Computed values

With DFT-r2SCAN, we obtain for PdNi3(10-10) [R-3m] (thickness t = 5.9 Å) a work function of 4.6 eV.

With DFT-PBEsol, we obtain for a neutral Ru-on-Ta antisite (site 4 of 4) in Ta15Ru [Pm-3m] (32-atom cell) a density of states within about 0.4 eV of the Fermi level of 1.078 states/eV per atom.

With MVS, we obtain for a Hf dopant on a Mo site in Mo3Ir [Pm-3n] (16.7% Hf doping) a density of states within about 0.4 eV of the Fermi level of 0.963 states/eV per atom.

Calculations on Pt3AgCu8 [C2/m] with DFT-PBEsol yield an energy of formation of -0.1 eV/atom.

With r2SCAN+SOC, we obtain for TaRh3(0001) [R-3m] (thickness t = 17.7 Å) a density of states within about 0.2 eV of the Fermi level of 0.768 states/eV per atom.

Calculations on HfTa2MoC3(11-20) [R3m] (thickness t = 6.2 Å) with r2SCAN+SOC yield a density of states within about 0.2 eV of the Fermi level of 0.574 states/eV per atom.

Calculations on Ru3Ga2Al(010) [Cmmm] (thickness t = 6.3 Å) with r2SCAN+SOC yield a density of states within about 0.2 eV of the Fermi level of 0.936 states/eV per atom.

With DFT (LDA), we obtain for a (100) film of MgMnGe (about 8 Å thick, with Ga for the outermost Mg) a work function of 4.6 eV.